DFT results

| crystal | symmetry | method | B0 [GPa] |
|---|---|---|---|
| LuTi3N4 | Pm-3m | GGA-PBEsol | 261 |